Simulation summary

When Cd2Ge2N3Br3 in R3 is calculated with SevenNet-0 (machine-learned potential) (remark: without LO-TO splitting), the highest Γ-point phonon frequency is 646 cm-1.
We ran PBE on GeSiO4 in P1 (P1 order with 50% unlike pairs) (remark: doubtful: the cells may differ in a second way, such as a distortion that only some of them made, so their differences needn't come from the stated change) and found that its mass per unit volume is 2.819 g/cm3 and its mean distance to the closest neighbouring atom is 1.673 angstrom.